ErAgTe₂ in P4̄2₁m | r2SCAN+rVV10 shifted to the HSE06 gap | ordinary refractive index at 589 nm: 3.75 | real part of the refractive index for E ∥ c at 589 nm: 3.70
SrBiO₃ in R3 | r2SCAN shifted to the HSE06 gap | ordinary refractive index at 589 nm: 2.30 | real part of the refractive index for E ∥ c at 589 nm: 2.11
CrRhCl₆ in C2 | r2SCAN+U+rVV10 shifted to the HSE06 gap | index of refraction at 589 nm for light polarized perpendicular to the ab-plane: 2.12 | index of refraction for a-polarized light (589 nm): 2.26 | refractive index n_b at 589 nm: 2.27
Sr3SeO6 in Cc | r2SCAN shifted to the HSE06 gap | refractive index at 33° from [001] at a wavelength of 589 nm: 1.88 | refractive index n_b at 589 nm: 1.89 | index of refraction at 589 nm along a principal axis tilted 51° from a: 1.89
C₁₅H₁₇N₃O₄ in P1̄ | r2SCAN+rVV10 shifted to the HSE06 gap | refractive index at 46° from [001] at a wavelength of 589 nm: 1.50 | real part of the refractive index at 589 nm with the electric field 20° off the b axis: 1.85 | index of refraction at 589 nm along a principal axis tilted 42° from a: 2.09
LaCuSe₂ in P2₁/c | r2SCAN shifted to the HSE06 gap | n(589 nm) nearly ⊥ bc: 3.18 | refractive index at 5° from [001] at a wavelength of 589 nm: 3.45 | refractive index n_b at 589 nm: 3.51
KYVCl₆ in P3̄1c | r2SCAN+U+rVV10 shifted to the HSE06 gap | ordinary refractive index at 589 nm: 1.72 | real part of the refractive index for E ∥ c at 589 nm: 1.69
NaWBr₆ in C2/c | r2SCAN+U+rVV10 shifted to the HSE06 gap | index of refraction at 589 nm along a principal axis tilted 13° from a: 1.90 | refractive index at 14° from [001] at a wavelength of 589 nm: 2.28 | refractive index n_b at 589 nm: 2.15
CsTl₂CaCl₅ in Immm | r2SCAN+rVV10 shifted to the HSE06 gap | index of refraction for a-polarized light (589 nm): 1.83 | refractive index n_b at 589 nm: 1.82 | real part of the refractive index for E ∥ c at 589 nm: 1.88
C₉H₆N₁₂S₄Zn₄ in R3m | r2SCAN+rVV10 shifted to the HSE06 gap | ordinary refractive index at 589 nm: 1.98 | real part of the refractive index for E ∥ c at 589 nm: 1.72
Rb₂LaBiSe₄ in P2/m | r2SCAN+rVV10 shifted to the HSE06 gap | index of refraction at 589 nm almost perpendicular to the ab-plane: 2.62 | index of refraction at 589 nm along a principal axis tilted 5° from a: 2.90 | refractive index n_b at 589 nm: 2.99
Tl₆WO₁₂ in R3̄ | r2SCAN shifted to the HSE06 gap | ordinary refractive index at 589 nm: 2.83 | real part of the refractive index for E ∥ c at 589 nm: 2.76